| Compound | Symmetry | Functional | Remark | Formation energy [eV per atom] |
|---|---|---|---|---|
| Ba$_3$Hf$_2$TiO$_9$ | P4/mmm | r²SCAN | - | -3.64 |
| GeInSbSe4 | I-4m2 | PET-OMat-S (machine-learned potential) | - | -0.23 |
| cubic Laves phase HfW$_2$ | - | r²SCAN | - | -0.18 |
| MnZnHf$_2$O$_6$ | R3 | PBE | - | -2.62 |
| ordered InSe$_{0.75}$S$_{0.25}$ | P3m1 | r2SCAN+D3(BJ) | doubtful: it includes the strain energy of another functional's geometry | -0.69 |
| LaAgOS | I-4m2 | SevenNet-0 (machine-learned potential) | - | -1.56 |
| Na3MgYSe4 | P-43m | r²SCAN | - | -1.35 |
| PtCu | Pmmn | PBEsol | - | -0.09 |